DFT results

compound & space group & case & functional & remark & result \\
\hline
chloranil (C₆Cl₄O₂) & - & at 3 GPa & r2SCAN+rVV10 & doubtful & mean electron mass 2.46 electron masses \\
orthorhombic Al₂GaPAs₂ & #44 & +6.75% shear strain between [100] and [001] & PBEsol & doubtful & static permittivity 12.4 \\
cubic intermetallic FePd & #221 & - & r2SCAN & not the ground state; doubtful: it includes the strain energy of another functional's geometry & energy of formation -0.01 eV per atom \\
hexagonal cesium europium telluride (CsEuTe₂) & #194 & - & v2-sregTM & - & net moment 1.51 μB per atom \\